First-principles data

- the reaction C6H6* → CHCHCHCHCHCH* on Rh(111): rev-vdW-DF2 carbon–carbon distance in the transition structure (bond being broken) 2.04 angstrom, imaginary frequency of the transition state (magnitude, rigid slab) 492 1/cm, total net Bader charge of the adsorbed species in the TS geometry -0.29 e, ZPVE correction to the forward barrier height -0.10 eV
- the reaction C2H4* → 2 CH2* on Ru(0001): rev-vdW-DF2 carbon–carbon distance in the transition structure (bond being broken) 1.99 angstrom, imaginary frequency of the transition state (magnitude, rigid slab) 552 1/cm, total net Bader charge of the adsorbed species in the TS geometry -0.57 e, ZPVE correction to the forward barrier height -0.12 eV